First-principles data

Task: estimate the MACE-MPA-0 (machine-learned potential) result for Ti2Al3 (Fmmm).
Answer: atomic volume 16.0 Å3/atom

Q: What does PBEsol+DMFT give for the (0 0 1) face of CCrN₂Ti₂ (No. 71) (13.3 Å film)?
A: The long-time d-shell moment in the paramagnet (maximum over sites) is 2.204 μB and the maximum equal-time d-shell moment is 2.668 μB.

Q: What does r2SCAN give for the (100) surface of CoAl3 (P42/mnm) (9.3 Å film)?
A: The nearest-neighbor distance averaged over all atoms is 2.354 Å, the slab thickness between the outermost nuclei is 7.820 Å and the minimum atomic pair distance r_min is 2.294 Å.

Q: What does PBEsol give for the (110) surface of MoRh4Pt4 (I4/mmm) (11.5 Å film)?
A: The calculated bandgap is 0.00 eV.

Task: estimate the HSE06 result for Ag₇Au₄ (No. 187).
Answer: near-Fermi-level density of states (DOS, window half-width ≈ 0.4 eV) 0.235 states/eV per atom

Task: estimate the HSE06 result for neutral V_Te in CdGaInSe₂Te₂ (No. 5) (35-atom cell, from the pure elements).
Answer: formation enthalpy 2.21 eV

Task: estimate the PBEsol result for Pb2SeTe (Pmmn).
Answer: heat of formation -0.44 eV/atom

Task: estimate the PBEsol result for neutral V_Zr (12-fold site) in FeZnZr₆ (No. 12) (32-atom cell).
Answer: near-Fermi-level density of states (DOS, window half-width ≈ 0.4 eV) 1.009 states/eV per atom, spin polarization ratio near the Fermi energy 2.14 %, total spin magnetic moment of the cell 1.79 μB and maximum spin magnetic moment on a single atom 0.950 μB

Task: estimate the PET-OMAD-S (machine-learned potential) result for the (1 0 0) face of AgAuHf (No. 129) (8.6 Å film).
Answer: surface energy γ 1.76 J/m^2

Q: What does LDA give for MgSc6Sn (P-6m2)?
A: The heat of formation is -0.25 eV/atom.

Q: What does WC give for the (0 0 1) face of Ti₃W (No. 63) (4.4 Å film) (remark: doubtful: it includes the strain energy of another functional's geometry)?
A: The surface energy γ is 2.22 J/m^2.

Q: What does rev-vdW-DF2 give for Li_Al (site 1 of 2) in D022 tantalum trialuminide (1 in 27) (remark: doubtful: it includes the strain energy of another functional's geometry)?
A: The substitution energy E_sub is 0.63 eV.